When antimony selenoiodide (SbSeI) [Pnma, #62] is calculated with PBE+D3(BJ) (remark: doubtful), the mh* (harmonic average over directions) is 0.658 m_e.
We ran AM05 on AlB₂N₃ [Cmc2₁, #36] (at 16 GPa) (remark: doubtful) and found that its mh* (harmonic average over directions) is 1.150 m_e.
When ordered W₀.₇₅Mo₀.₂₅Se₂ [Pmm2, #25] is calculated with GGA-PBEsol, the mh* (harmonic average over directions) is 0.844 m_e.
We ran GGA-PBE on ordered AlP₀.₇₅As₀.₂₅ [Amm2, #38] and found that its mh* (harmonic average over directions) is 0.315 m_e, its polycrystalline shear modulus in the Voigt-Reuss-Hill approximation is 46.28 GPa and its Hill-averaged Young's modulus is 115.9 GPa.
We ran mBJ on TiGeSiO₆ [P2, #3] (remark: doubtful) and found that its mh* (harmonic average over directions) is 3.594 m_e.
When LaLuAl2O6 [I-42m] is calculated with GGA-PBEsol, the mh* (harmonic average over directions) is 1.071 m_e.
When SiSbAsO₇ [P6₃, #173] (at 20 GPa) is calculated with r2SCAN+rVV10, the mh* (harmonic average over directions) is 1.219 m_e.
When InGaAlN₃ (indium gallium aluminum nitride) [Cm, #8] is calculated with r2SCAN+rVV10, the mh* (harmonic average over directions) is 0.538 m_e.
When ordered Sc₀.₆In₀.₄N [C2/m, #12] (-0.5% uniaxial strain along [001]) is calculated with GGA-PBE (remark: doubtful: the differences between the cells may be largely numerical noise or rounding), the mh* (harmonic average over directions) is 0.489 m_e.
When Tl₂SnSe₃ (thallium tin selenide) [P1̄, #2] (on the lattice of K2SnSe3) is calculated with GGA-PBEsol (remark: doubtful), the mh* (harmonic average over directions) is 0.474 m_e.
We ran GFN1-xTB (tight binding) on AlB₃N₄ [Imm2, #44] (at 1.5 GPa) (remark: doubtful) and found that its mh* (harmonic average over directions) is 1.340 m_e.
When In3BN4 [Pm] is calculated with r²SCAN, the mh* (harmonic average over directions) is 0.172 m_e.
When C (Fd-3m) is measured, the hole mass is 0.75 m_e (diamond, 298 K). When C [Fd-3m] is calculated with SCC-DFTB (tight binding), the mh* (harmonic average over directions) is 0.438 m_e.
When ordered Cd₀.₂Mg₀.₈S [R3m, #160] is calculated with r²SCAN, the mh* (harmonic average over directions) is 0.665 m_e.
We ran optB86b-vdW on MoWS₂Se₂ [P6̄m2, #187] (remark: doubtful) and found that its mh* (harmonic average over directions) is 0.844 m_e.
We ran r²SCAN on Sc2AlIn3N6 [C2/m] (+3.38% shear strain between [100] and [010]) and found that its mh* (harmonic average over directions) is 0.513 m_e, its E_strain is 5.723 meV atom⁻¹ and its stress in shear is 4.688 GPa.
We ran r²SCAN on Ge₂N₂O [Cmc2₁, #36] (-1.5% uniaxial strain along [001]) and found that its mh* (harmonic average over directions) is 1.641 m_e, its E_strain is 2.504 meV atom⁻¹ and its σ (uniaxial, tension positive) is -3.580 GPa.
When ordered AlP₀.₅As₀.₅ [Cm, #8] (on the lattice of Ga2PAs) is calculated with GGA-PBE, the mh* (harmonic average over directions) is 0.289 m_e.
We ran GGA-PBEsol on Zn2In3AlO8 [R-3m] (remark: doubtful) and found that its mh* (harmonic average over directions) is 1.315 m_e.
When MgCdZn₂S₄ (magnesium cadmium zinc sulfide) [Pm, #6] is calculated with PBEsol+D3(BJ) (remark: doubtful), the mh* (harmonic average over directions) is 0.409 m_e.
When Ag2CO3 [P21/m] is calculated with r²SCAN (remark: doubtful), the mh* (harmonic average over directions) is 1.141 m_e.
When Lu2ScAlO6 [I4/m] is calculated with PBE+rVV10L (remark: doubtful), the mh* (harmonic average over directions) is 1.293 m_e.
We ran mBJ on ordered Hf₀.₂₅Zr₀.₇₅O₂ [C222, #21] (remark: doubtful) and found that its mh* (harmonic average over directions) is 2.741 m_e.
When Be₂KBO₃F₂ [R32, #155] (-0.8% uniaxial strain along [11-20]) is calculated with mBJ, the mh* (harmonic average over directions) is 3.661 m_e.
We ran GGA-PBEsol on ordered Ga₀.₂Al₀.₈P [Cm, #8] and found that its mh* (harmonic average over directions) is 0.318 m_e.
We ran GGA-PBEsol on kappa-aluminum oxide (remark: doubtful) and found that its mh* (harmonic average over directions) is 4.639 m_e.
When ordered Sn₀.₂₅Si₀.₇₅O₂ [P4̄, #81] is calculated with optB86b-vdW (remark: doubtful), the mh* (harmonic average over directions) is 4.746 m_e.
When GaAl₃Sb₂As₂ [Cmm2, #35] (+2.4% biaxial strain in the (001) plane) is calculated with SCAN, the mh* (harmonic average over directions) is 0.138 m_e.
We ran r²SCAN on Sb5Al3P4As4 [P1] (remark: doubtful: it relaxed to a cell whose proportions differ from the given one's by over 8%) and found that its mh* (harmonic average over directions) is 0.501 m_e.
When Li₂GaAlO₄ (lithium gallium aluminum oxide) [P3̄m1, #164] is calculated with GGA-PBEsol, the mh* (harmonic average over directions) is 1.308 m_e.
We ran r²SCAN on Sc₅BN₆ [R32, #155] and found that its mh* (harmonic average over directions) is 0.705 m_e.
When Sc₂AlGaO₆ (scandium aluminum gallium oxide) [Cm, #8] (+2.4% biaxial strain in the (010) plane, other dimensions held) is calculated with GGA-PBE (remark: doubtful), the mh* (harmonic average over directions) is 3.105 m_e.